At the r2SCAN-D4//rev-vdW-DF2 level, solid In(iPr-guan)2(NMe2) (molecular crystal, space group P21/c, Z = 4 in the primitive cell, hypothetical structure based on the Ga analogue) (remark: the same calculation in rev-vdW-DF2 missed its lab check on differences between like compounds) shows an electronic energy change on sublimation (no vibrational terms) of 117.6 kJ/mol, a ΔH_sub(298 K) estimated as ΔE_static − 2RT of 112.7 kJ/mol and a change in D4 dispersion energy on sublimation (static, gas minus crystal) of 84.8 kJ/mol.
At the RPBE + dilute-defect thermodynamics with r2SCAN vibrations level, antisite Al on the Cu sublattice in intermetallic CuAl in C2/m, No. 12 (monoclinic cell with β = 125°, site of point symmetry m and multiplicity 4, lowest such form identified) (remark: not checked against measurements) shows a log10 of the equilibrium defect concentration per lattice site at 400 °C in the stoichiometric crystal of -4.1, a base-10 logarithm of the equilibrium number of defects per lattice site at 400 °C in off-stoichiometric material with 0.2 at.% excess aluminum of -3.4 and a base-10 logarithm of the equilibrium number of defects per lattice site at 400 °C in off-stoichiometric material with 0.2 at.% excess copper of -4.6.